First-principles data

SrCa2HgF8 (Pmmm) by r²SCAN → computed direct band gap with SOC 3.69 eV